First-principles data

Q: What does DFT-PBEsol give for a neutral missing W atom (site 3 of 3) in HfW₃N₂ [P4mm] (24-atom supercell, referenced to the pure elements)?
A: The E_form is 0.48 eV.

Task: estimate the rVV10 result for an As-on-Se substitution (site 1 of 2) in ordered GaSe₀.₅S₀.₅ [Pmn2₁] (1-in-8 replacement).
Answer: calculated largest eigenvalue gap in the neighborhood of the Fermi level 0.353 eV and calculated occupied-unoccupied gap 0.000 eV

Q: What does SOGGA give for the (100) surface of In₂AlN₂As [Imm2] (7.3 Å thick)?
A: The ionization potential (IP) is 5.14 eV.

Task: estimate the HSE12s result for a Bi-on-Ge substitution in Cu₂FeGeSe₄ [Fmm2] (1-in-4 replacement).
Answer: net μ_spin per cell 0.010 μ_B and largest atomic spin magnetic moment 3.574 μ_B

Task: estimate the EV93 result for a W-on-Zr substitution in ZrZn₃ [P6₃/mmc] (1-in-6 replacement).
Answer: density of states within about 0.4 eV of the Fermi energy 0.403 states/eV per atom

Q: What does DFT (LDA) give for a Sn-on-Sc substitution (site 2 of 4) in Sr₃Sc₄O₉ [R3] (1-in-8 replacement) (remark: doubtful)?
A: The net μ_spin per cell is 0.064 μ_B and the largest atomic spin magnetic moment is 0.021 μ_B.

Task: estimate the DFT-r2SCAN result for a Ti-on-Pt substitution in a sheet of PtTe₂ (1-in-12 replacement).
Answer: substitution energy E_sub -0.67 eV

Q: What does DFT (LDA) give for a sheet of HfTeSe4 [C2/m] (1 layer)?
A: The hole effective mass (harmonic mean over directions) is 0.257 mₑ.

Task: estimate the DFT-PBEsol result for the (110) surface of Fe₅Pt₄Pd [P4/mmm] (7.6 Å thick).
Answer: average distance from each atom to its closest neighbor 2.597 angstrom, vertical distance between the film's topmost and bottommost nuclei 5.721 angstrom and separation of the closest pair of atoms 2.552 angstrom

Q: What does MS-B86bl give for a neutral missing N atom (site 2 of 2) in Ti₃CN₂ [P4/nmm] (48-atom supercell, referenced to the pure elements) (remark: doubtful: it includes the strain energy of another functional's geometry)?
A: The E_form is 2.50 eV.

Task: estimate the DFT-r2SCAN result for the (110) surface of RuCoCuAl [F4̄3m] (4.1 Å thick).
Answer: vacuum work function 4.54 eV

Task: estimate the DFT-PBEsol result for the (001) surface of YGeBi [Cmcm] (6.2 Å thick).
Answer: vacuum work function 4.12 eV

Q: What does HSEsol give for a Ge-on-Si substitution in LiGaSi₂O₆ clinopyroxene [C2/c] (1-in-8 replacement)?
A: The calculated largest eigenvalue gap in the neighborhood of the Fermi level is 6.146 eV and the calculated occupied-unoccupied gap is 6.146 eV.

Q: What does r2SCAN+D3(BJ) give for CaThBr₆ [Pmma]?
A: The a-axis length is 9.089 angstrom, the lattice parameter b is 4.204 angstrom, the c-axis length is 12.24 angstrom, the D_calc is 5.337 g/cm³ and the average distance from each atom to its closest neighbor is 2.969 angstrom.

Task: estimate the DFT-HSE06 result for the (110) surface of Mg₄AgGa₅ [P4/mmm] (6.3 Å thick).
Answer: vacuum work function 3.94 eV

Task: estimate the WC result for La2S3 [R-3c].
Answer: formation enthalpy -2.19 eV per atom
As measured, La2S3 (phase not stated) has a formation enthalpy of -306.8 kcal/mol, or -2.661 eV/atom (298 K).